Calculated properties

At the HSE06 + spin-orbit coupling level, hole carriers in cesium hexafluoronickelate(IV) (Cs2NiF6) (Fm-3m, #225) (remark: The holes are so heavy that they may hop rather than move in bands, which the calculation assumes) shows a highest power factor normalised by the relaxation time at room temperature of 11 ×10¹⁰ W/(m K² s), a highest power factor normalised by the relaxation time at 600 K of 13 ×10¹⁰ W/(m K² s) and a highest power factor normalised by the relaxation time at 900 K of 12 ×10¹⁰ W/(m K² s).